First-principles data

surface-bound CH2CC on (001)-oriented, Mo/N-terminated beta-phase Mo2N by RPBE//rev-vdW-DF2 (remark: the same calculation in rev-vdW-DF2 missed its lab check; the program warned about an electronic state) -> E_form using CH4 gas and H2 gas as references 3.56 eV
cyclo-CH2CH2CH2CH2CH2CH2CH2CH adsorption structure on Ir(211) by r2SCAN+rVV10//rev-vdW-DF2 (remark: the same calculation in rev-vdW-DF2 missed its lab check) -> E_form using CH4 gas and H2 gas as references 4.97 eV
interstitial O in amorphous InGaZnO4 (cooled at 3 K/ps), at a site where it rests at charge 0 as a peroxide ion, with O bonded to In at 2.19 Å, In at 2.22 Å, Zn at 2.26 Å, and O bonded to Ga at 2.10 Å, Zn at 2.11 Å, Fermi level at the conduction band minimum, against ½O2 by HSE06 (remark: a learned potential made the glass; not checked against measurements, and a related check on crystals missed; a single hole may be bound too weakly; one site in one model) -> E_form, charge state -1 0.23 eV
CH3C adsorbed on Si-terminated C54-TiSi2(111) by RPBE//rev-vdW-DF2 (remark: the same calculation in rev-vdW-DF2 missed its lab check) -> E_form using CH4 gas and H2 gas as references 2.60 eV
CN on Mo(111) by rev-vdW-DF2 (remark: this method missed its lab check) -> formation energy w.r.t. CH4(g) + NH3(g) + H2(g) 0.59 eV
atomic Cu adsorbed on Al-terminated θ-CuAl2(001) precovered with 9.6 Cl per nm², surface cell area 1.46 nm² by RPBE//rev-vdW-DF2 (remark: the same calculation in rev-vdW-DF2 missed its lab check on clean surfaces; the surface itself rearranges; the layer rearranges into a lower form than its reference; an adsorbed atom has sunk below the surface; an adsorbed state may be short-lived; may include a further rebuilding of the surface) -> formation energy relative to the Cu bulk phase -0.27 eV, adsorption energy difference from the bare surface (positive if weaker) -0.60 eV
interstitial H near the interface of Si0.5Ge0.5 on Si(001) with the Si0.5Ge0.5 coherently strained, 0.0 Å into the Si from interface 1, bonded to 1 Ge + 1 Si at charge +1, bonded to 1 Si at charge -1, Fermi level at the VBM of Si0.5Ge0.5, against H2 molecules by HISS (remark: one site in one model; not checked against measurements) -> E_form(q = +1) 1.22 eV, E_form(q = 0) 1.90 eV, E_form(q = -1) 2.12 eV
Mo(cyclo[CCHCHCHCHCH]) adsorbed on Si-terminated Mo3Si(110) by r2SCAN+rVV10//rev-vdW-DF2 (remark: the same calculation in rev-vdW-DF2 missed its lab check) -> reaction energy of formation from solid molybdenum, gaseous CH4 and gaseous H2 6.66 eV